First-principles data

Calculations on trigonal O6 Sn1 V2 (space group P-31m) with PBEsol yield a DOS near EF (about ±0.4 eV) of 0.496 states/eV per atom, a spin polarisation near the Fermi level of 63.29 % and a highest spin moment of any atom of 0.810 μ_B. With MEAM (force field), we obtain for Co4FeNi3 (space group P-6m2) an elastic-constant Debye temperature TD of 473.8 K. With r2SCAN, we obtain for trigonal Ca3 Ge2 In3 Pd1 (space group P31m) a cell parameter a of 7.350 Å and a unit cell dimension c of 4.420 Å. With r2SCAN, we obtain for a neutral Mg antisite on the Sr site (next to 7 Zn) in orthorhombic ordered SrMg0.25Zn0.75 (space group Pmm2) (vs. pure elements, 32 atoms/cell) an E_f of 0.58 eV. Calculations on the trigonal Al4 Fe7 Ga1 (10-10) surface (space group P-3m1) (7.0 Å slab) with PBEsol (remark: doubtful: the cells may differ in a second way, such as a distortion that only some of them made, so their differences needn't come from the stated change) yield a mean nearest-neighbour distance of 2.429 Å, a film thickness measured between the outermost atomic centers of 5.578 Å and a closest atom–atom distance of 2.357 Å. When BaMoO3 (Pm-3m) is measured, a = 4.04 Å (cubic perovskite). Calculations on cubic perovskite BaMoO3 with r2SCAN yield a cell parameter a of 4.037 Å. Calculations on orthorhombic Ag1 Ir14 Ta12 (space group Fmm2) with HISS yield a DOS near EF (about ±0.4 eV) of 0.484 states/eV per atom. With PBEsol, we obtain for tetragonal Ga4 Mn2 Y1 (space group I4/mmm) a S-wave velocity of the polycrystalline material of 2.804 km/s and an elastic-constant Debye temperature TD of 373.9 K. Calculations on a sheet of Zr3TiTe8 (space group R-3m) (3 layers) with TM yield a work function Φ of 4.95 eV. With PET-OMAD-S+D3(BJ) (machine-learned potential), we obtain for orthorhombic Ge1 Rb2 Zn1 (space group Cmcm) (remark: without LO-TO splitting) a highest phonon wavenumber at q = 0 (without LO–TO splitting) of 282 cm⁻¹. Calculations on triclinic As1 Ga2 In4 N5 (space group P1) with HSEsol yield a DOS near EF (about ±0.4 eV) of 0.056 states/eV per atom. Calculations on orthorhombic Be2 Cd3 S1 Se4 (space group Imm2) with PET-OMat-S (machine-learned potential) yield an E_f of -0.65 eV per atom. With HSE06, we obtain for the hexagonal Rh2 Sn3 (11-20) surface (space group P6_3/mmc) (4.2 Å slab) a work function Φ of 4.45 eV. Calculations on TiCrP (space group P-62m) with HSE12s yield a DOS near EF (about ±0.4 eV) of 0.411 states/eV per atom. Calculations on the hexagonal Ba1 Pt1 Zn1 (11-20) surface (space group P-6m2) (4.4 Å slab) with HISS (remark: doubtful: it includes the strain energy of another functional's geometry) yield a γ_surf of 0.57 J/m². With HSE06, we obtain for a neutral vacant Al site (site 2 of 2) in tetragonal Al2 Ga3 In3 P8 (space group P-4) (supercell size: 32 atoms) a calculated maximum bandgap in the neighbourhood of the Fermi energy of 1.804 eV and a calculated energy gap between occupied and unoccupied states of 0.000 eV. Calculations on Al substituting for Ge in Mn2Ni3Ge (space group R-3m) (1 in 4) with PBEsol yield a DOS near EF (about ±0.4 eV) of 0.699 states/eV per atom, a spin polarisation near the Fermi level of -20.90 %, a total magnetic moment per cell of 32.74 μ_B and a highest spin moment of any atom of 3.578 μ_B. With HSE06, we obtain for the hexagonal ordered ScTe0.5Se0.5 (11-20) surface (space group P-6m2) (3.9 Å slab) a DOS near EF (about ±0.2 eV) of 0.619 states/eV per atom. With vdW-DF2, we obtain for a neutral Cu-on-S antisite in KCuS (space group P63/mmc) (24-atom cell) (remark: doubtful) a total magnetic moment per cell of 0.077 μ_B and a highest spin moment of any atom of 0.009 μ_B. With PBEsol, we obtain for a neutral vacant Cu site in tetragonal Al3 Cu1 Ni4 (space group P4/mmm) (vs. pure elements, 32 atoms/cell) an E_f of 1.35 eV. Calculations on a neutral vacant Hf site (site 1 of 2) in monoclinic Hf2 Se3 (space group P2_1/m) (30-atom supercell, Se-rich conditions) with PET-MAD-S 1.6+D3(BJ) (machine-learned potential) yield an E_f of -1.69 eV. Calculations on the rhombohedral Al3 In1 P3 Sb1 (11-20) surface (space group R3m) (4.1 Å slab) with PBEsol yield a conduction band minimum below the vacuum level of 3.77 eV. With PBEsol, we obtain for MnNi6Cd (space group P4/mmm) a V/N of 11.6 A^3/atom. Calculations on the monoclinic Ge5 Sn1 (010) surface (space group P2_1/m) (6.2-Å-thick slab passivated with hydrogen) with HSE06 yield a valence band maximum below the vacuum level of 4.89 eV.